Simulation summary

## TaF5 on hydroxylated monoclinic HfO2(-111) with 2.3 terminal and 2.3 bridging OH per nm², molecular adsorbate, areal density 0.76 nm⁻²
r²SCAN+rVV10 results
remark: partly dissociated, with a bond stretched by over 18%; distant slab atoms move, so it may depend on the cell's size; a bond of the surface opens
deformation energy of the surface: 3.00 eV
deformation energy of the adsorbate: 4.13 eV
interaction energy of the deformed adsorbate and surface: -10.79 eV
nonlocal dispersion term of the adsorption energy: -0.51 eV
zero-point energy change on adsorption: 0.05 eV
highest harmonic wavenumber of the adsorbate: 680 cm-1

## bare bixbyite In2O3(111), reaction In* + TiCl4(g) → [1 Ti in In's place, with 1 Cl adsorbed]* + InCl3(g) at a top In atom (originally bonded to 5 O), 1.78 nm² cell
rev-vdW-DF2//r²SCAN+rVV10 results
remark: not checked against measurements
reaction energy of the conversion: -1.74 eV